Simulation summary

Q: What does MACE-MPA-0 (machine-learned potential) give for S3Sc2Y (space group P-3m1)?
A: The heat of formation is -1.91 eV/atom.

Task: estimate the PBEsol result for CrLi2O4Sr (space group I-42m).
Answer: bulk modulus K 89 GPa

Task: estimate the HSE06 result for La4O7Pd (space group C2/m) (-4.5% uniaxial strain along [100]).
Answer: calculated direct band gap 2.319 eV

Task: estimate the r²SCAN result for Pt4Co4Ge (space group I4/mmm).
Answer: bulk modulus K 204 GPa

Q: What does r2SCAN-L give for Ge5S2Se3SnTe (space group Cm)?
A: The calculated direct band gap is 0.167 eV.

Q: What does r²SCAN give for CCuMn2 (space group R-3m)?
A: The magnetization M is 1.38 μ_B/atom.

Task: estimate the PBEsol result for Ge4P4Ru (space group P1) (-0.75% uniaxial strain along [100]).
Answer: harmonic average of the effective mass of holes over crystal directions 1.175 m_e, strain energy 0.469 meV atom⁻¹ and stress along the uniaxial loading direction (positive for tension) -1.050 GPa

Q: What does r2SCAN+rVV10 give for orthorhombic BCr2?
A: The N(E) within ~0.4 eV of EF is 0.752 states/eV per atom.

Task: estimate the PBEsol result for CMn2Si2Ta2 (space group I4/mmm).
Answer: lowest zone-center optical phonon frequency (negative if imaginary) 106.2 cm^-1

Q: What does PBEsol give for AsGa4NP2 (space group P3m1)?
A: The cell volume per atom is 18.4 A^3/atom.

Task: estimate the PET-OMat-S (machine-learned potential) result for CuPt8 (space group I4/mmm).
Answer: heat of formation -0.05 eV/atom

Q: What does PBEsol give for ordered NiGe0.5Si0.5 (space group P4/nmm) (-3% biaxial strain in the (001) plane)?
A: The calculated VBM–CBM gap is 0.00 eV.

Q: What does BEEF-vdW give for BaBi2 (space group P21/m)?
A: The heat of formation is -0.66 eV/atom.

Task: estimate the WC result for ordered SnS0.2Te0.8 (space group R-3m) (remark: doubtful: it includes the strain energy of another functional's geometry).
Answer: heat of formation -0.37 eV/atom

Q: What does PBEsol+SOC give for CuFe5Se8 (space group F-43m) (remark: doubtful)?
A: The magnetization M is 0.20 μ_B/atom.

Q: What does SCAN+rVV10 give for C3H12InN (space group R3m) (at 3 GPa) (remark: doubtful)?
A: The harmonic average of the effective mass of holes over crystal directions is 1.202 m_e.

Task: estimate the MACE-MPA-0 (machine-learned potential) result for Pb6PtSr (space group P4/mmm).
Answer: arithmetic mean of the Voigt and Reuss shear moduli 6.17 GPa, aggregate Young's modulus Y (VRH) 17.56 GPa, single-crystal elastic constant C11 49.76 GPa, single-crystal elastic constant C12 35.78 GPa, single-crystal elastic constant C13 27.93 GPa and single-crystal elastic constant C33 54.89 GPa

Q: What does MS1 give for Hf2P2PdRu (space group P-4m2)?
A: The me* is 0.38 m_e.

Task: estimate the PBEsol result for CrGeIr2 (space group Fm-3m).
Answer: calculated VBM–CBM gap 0.00 eV

Q: What does r²SCAN give for TaNbCo5Ni (space group P4/mmm)?
A: The cell volume per atom is 11.7 A^3/atom.

Task: estimate the rev-vdW-DF2 result for Se3Sn3Te5V (space group P3m1) (on the lattice of Mo3VSe3Te5).
Answer: N(E) within ~0.4 eV of EF 0.678 states/eV per atom, spin polarization near the Fermi level -3.39 % and maximum spin magnetic moment on a single atom 0.563 μB

Q: What does PBEsol give for Ge2O8SiSn (space group Pmmm) (-1% uniaxial strain along [001])?
A: The me* is 0.25 m_e.

Q: What does RS-DDH give for Li2SnF6 (space group P321)?
A: The calculated direct band gap is 11.09 eV.

Q: What does r²SCAN give for AlSc12Sn3 (space group P4/mmm)?
A: The N(E) within ~0.4 eV of EF is 1.487 states/eV per atom.